A boron substitutional (B_Si) in Si-I (Δμ_i = 0 for all elements, relative to the elemental phases) was studied in hybrid DFT (HSE06) (remark: not checked against measurements), where its E_form (E_F at midgap) equals 0.76 eV, its thermodynamically stable charge state at E_F = E_VBM + E_g/2 equals -1 e and its E_f(q = -1, E_F = E_VBM) equals 1.33 eV.
gaseous WCp(CO)2 (name: dicarbonyl(cyclopentadienyl)tungsten) was studied in ωB97X-D3(BJ) (remark: a ground state's spin is unsure), where its charge on the W atom from Hirshfeld population analysis (HPA) equals 0.19 e, its q_Hirshfeld(Cp) equals 0.04 e, its charge per CO ligand (Hirshfeld) equals -0.12 e, its Hirshfeld spin on W equals 2.12, its Hirshfeld ρ_spin(Cp) equals 0.23 and its Hirshfeld spin density on each carbonyl ligand equals 0.33.
Within rev-vdW-DF2, SiHI on Si-terminated TaSi2(10-12) (remark: this method missed its lab check) is found to have a formation energy relative to SiH4(g), HI(g) and H2(g) of -1.76 eV.
polar orthorhombic (Pca21) Hf0.5Zr0.5O2 with Gd on 12.5% of the cation sites and Nb on 12.5% of the cation sites (stress-free, one quasi-random Hf12Zr12Gd4Nb4O64 cell, single domain, axis 1 the long one and 3 along the polarization as counted from fluorite) was studied in DFT (PBEsol) (remark: not checked against measurements), where its elastic tensor component C44 equals 78 GPa, its elastic tensor component C55 equals 75 GPa and its elastic tensor component C66 equals 114 GPa.
Within r2SCAN+rVV10, the reaction [C2F3O2]* + HfCp(NMe2)3 → NMe2* + [C2F3O2]Hf(C5H5)(NMe2)2* (HfCp(NMe2)3 = (cyclopentadienyl)tris(dimethylamido)hafnium) at a full inhibitor layer of CF3COOH (bound by CF3COOH → C2O2F3* + ½ H2; 6.1 per nm²), less one molecule per cell, on clean (111) surface of copper (A = 1.48 nm² per cell) (remark: not checked against measurements; from a constrained structure, not a true saddle; the adsorbed precursor is ionized, so this holds only at about one per cell) is found to have an activation energy E_a referenced to the adsorbed state of 1.81 eV.
Within rev-vdW-DF2, the reaction Cu(acac)2* → Cu(acac)* + acac* on Al-terminated θ-CuAl2(001) precovered with 5.5 CH3 per nm² (1.83 nm² cell, acac: acetylacetonate) (remark: the saddle has no imaginary mode on a rigid slab; the surface itself rearranges; the layer rearranges into a higher form than its reference, and a lower one may exist) is found to have a r(Cu···O) of the scissile bond in the transition structure of 3.65 Å and a ΔZPE‡ (forward) of -0.01 eV.
Within ωB97X-D3(BJ), the vapor-phase conversion of MoOCl4 and SiH2I2 into MoOCl3I and SiH2ClI by exchange of ligands is found to have a 298 K reaction entropy at 1 bar of 19.3 J/(mol K) and a ZPE correction to ΔH_rxn of 0.2 kJ/mol.
An O atom (bonded to 1 In, 2 Ga and 1 Zn; 3.85 Å from the defect) at an O vacancy holding one H (charge +1; as H on metal; the missing O was bonded to 1 In, 1 Ga and 2 Zn; nearest metals Zn at 2.1 Å, Ga at 2.1 Å, In at 2.1 Å, Zn at 2.3 Å and Zn at 3.3 Å) in InGaZnO4 in the amorphous phase was studied in LAK on r2SCAN geometries (remark: such values missed their lab check; a learned potential made the glass), where its nuclear quadrupole coupling constant C_Q of ¹⁷O equals -1.70 MHz.